DFT results

r2SCAN+rVV10 run on post-perovskite MgO3Si, Cr(Si) center, with 25% chromium (remark: doubtful) finished: theoretical largest spacing between adjacent energy levels near the Fermi level = 1.340 eV [experiment: undoped MgO3Si (enstatite, Pbca): band gap = 8.8 eV (300 K, normal-incidence specular reflectance)]